First-principles data

With LAK, we obtain for tetragonal CoNiCuAl (space group P4mm, no. 99) a magnetic moment per atom of 0.51 μB per atom.
Calculations on orthorhombic TiVO4 (space group Pmn21, no. 31) (+4.5% [001]/[100] shear strain) with PBEsol yield a magnetic moment per atom of 0.17 μB per atom.
With PW91, we obtain for CaMnBi2 (space group P4/nmm) (remark: not the ground state) a magnetic moment per atom of 0.87 μB per atom.
Calculations on hexagonal Nb3Co3Ge2Si (space group P-62m, no. 189) (-1% (10-10) biaxial strain) with PBEsol yield a magnetic moment per atom of 0.14 μB per atom.
With r²SCAN, we obtain for fcc Fe (space group Fm-3m) (remark: not the ground state) a magnetic moment per atom of 2.65 μB per atom. In experiments on Fe (fcc, Fm-3m), the saturation moment per atom is 2.5 μB (film, metastable fcc, epitaxial, high-spin, lattice constant 3.65 A).
Calculations on orthorhombic CsNiSO4 (space group Pnma, no. 62) with PBE+U yield a magnetic moment per atom of 0.14 μB per atom.
With PBE, we obtain for rhombohedral LiMn3Fe2O8 (space group R3m, no. 160) a magnetic moment per atom of 0.86 μB per atom.
With r²SCAN, we obtain for orthorhombic LiMnSiO4 (space group P212121, no. 19) a magnetic moment per atom of 0.57 μB per atom.
Calculations on L12 MnPt3 with RPBE yield a magnetic moment per atom of 1.05 μB per atom. Measurements on it find a saturation moment per atom of 1.03 μB (Cu3Au type, 77 K).
Calculations on rhombohedral CuCo (space group R-3m, no. 166) (constrained to the RhCo lattice) with vdW-DF-cx yield a magnetic moment per atom of 0.82 μB per atom.
Calculations on trigonal CrFeAs2 (space group P-3m1, no. 164) (+1.5% (0001) biaxial strain) with r²SCAN yield a magnetic moment per atom of 1.22 μB per atom.
With SCAN, we obtain for orthorhombic Ti2NbVO8 (space group Immm, no. 71) (-2.4% (010) biaxial strain) a magnetic moment per atom of 0.17 μB per atom.